First-principles data

α-cristobalite SiO2(101) with 4.9 single silanols per nm², after adding 4.9 HCl per nm², one impact of a neutral 25 eV Ar atom, incident along the normal, on a line that passes 1.69 Å from H 0.7 Å above the top and 1.79 Å from O at the top, slab at 0 K, depths below the host's highest atom, negative above it
functional: r²SCAN molecular dynamics
remark: one trajectory, not a mean
kinetic energy (KE) of the substrate atoms at a simulation time of 36.9 fs: 0.33 eV
kinetic energy (KE) of the substrate atoms at a simulation time of 43.1 fs: 0.98 eV
kinetic energy (KE) of the substrate atoms at a simulation time of 66.5 fs: 7.39 eV
kinetic energy (KE) of the substrate atoms at a simulation time of 147.5 fs: 8.71 eV
kinetic energy (KE) of the substrate atoms at a simulation time of 210.5 fs: 6.46 eV
kinetic energy (KE) of the substrate atoms at a simulation time of 277.7 fs: 6.30 eV

H-Si(100)(2×1) with one Si-H bond on each dimer atom, one impact of a neutral 25 eV H atom, along the normal, straight-in line passing 1.92 Å from Si (z = −1.2 Å) and 0.14 Å from Si (z = −2.5 Å), z from the top, slab at 0 K, depth convention positive below the host's highest atom
functional: r²SCAN molecular dynamics
remark: the pseudopotentials make the closest collision's repulsion too low; one trajectory, not a mean
kinetic energy (KE) of the substrate atoms at a simulation time of 5.6 fs: 0.01 eV
kinetic energy (KE) of the substrate atoms at a simulation time of 6.4 fs: 0.62 eV
kinetic energy (KE) of the substrate atoms at a simulation time of 9.3 fs: 3.14 eV
kinetic energy (KE) of the substrate atoms at a simulation time of 12.2 fs: 2.87 eV
kinetic energy (KE) of the substrate atoms at a simulation time of 15.2 fs: 3.72 eV
kinetic energy (KE) of the substrate atoms at a simulation time of 18.3 fs: 2.76 eV

fluorinated monoclinic HfO₂ (1̄11) with 18.3 fluorine atoms per square nanometre, after 4.6 replacements per square nanometre of an O atom by 2 fluorine atoms, one impact of a neutral 25 eV Ar atom, 0° off-normal, 0 K slab, initial line of flight 0.85 Å from F (z = 2.1 Å) and 1.61 Å from Hf (z = 2.9 Å), depth z positive into the slab from the outermost host atom
functional: r²SCAN molecular dynamics
remark: the total energy wasn't well conserved; one trajectory, not a mean
kinetic energy (KE) of the substrate atoms at a simulation time of 34.7 fs: 3.56 eV
kinetic energy (KE) of the substrate atoms at a simulation time of 39 fs: 6.78 eV
kinetic energy (KE) of the substrate atoms at a simulation time of 62.5 fs: 9.41 eV
kinetic energy (KE) of the substrate atoms at a simulation time of 110.1 fs: 7.40 eV
kinetic energy (KE) of the substrate atoms at a simulation time of 181.9 fs: 8.90 eV
kinetic energy (KE) of the substrate atoms at a simulation time of 223.9 fs: 9.27 eV

Mo(110), with half a layer of O in threefold hollows (2×1), one impact of a neutral 25 eV Xe atom, incident along the normal, on a line that passes 0.97 Å from Mo 0.1 Å below the top and 1.70 Å from Mo at the top, slab at 0 K, depths below the host's highest atom, negative above it
functional: r²SCAN molecular dynamics
remark: one trajectory, not a mean
kinetic energy (KE) of the substrate atoms at a simulation time of 61.2 fs: 10.28 eV
kinetic energy (KE) of the substrate atoms at a simulation time of 103.1 fs: 10.28 eV
kinetic energy (KE) of the substrate atoms at a simulation time of 187.1 fs: 6.45 eV
kinetic energy (KE) of the substrate atoms at a simulation time of 268.1 fs: 10.79 eV
kinetic energy (KE) of the substrate atoms at a simulation time of 340.1 fs: 7.39 eV
kinetic energy (KE) of the substrate atoms at a simulation time of 412.1 fs: 5.79 eV